Simulation summary

compound; space group; experiment; method; result
cubic lutetium zinc sulfide (Lu2ZnS4); Fd-3m; -; MACE-MPA-0 (machine-learned potential); compression modulus 69 GPa
cubic manganese sulfide (MnS2); Fd-3m; MnS2 (Pa-3): formation enthalpy = -223.9 kJ/mol (298 K); PET-OMat-S (machine-learned potential); formation energy per atom -0.6 eV atom⁻¹